Computed values

Task: estimate the dielectric-dependent r2SCAN hybrid on r2SCAN geometries result for Sb_Al at the Al core of the 90° Shockley partial dislocation in cubic AlSb (aluminum antimonide) [F-43m] (Burgers vector 1/6⟨112⟩, line along ⟨110⟩, glide plane (111), core structure: glide set, with the double-period reconstruction, one defect per 17.5 Å of line) (remark: the same calculation in r2SCAN missed its lab check in Si; includes the potential of a charged line, which depends on the cell).
Answer: binding energy to the dislocation (positive if they attract, charge +1) 1.44 eV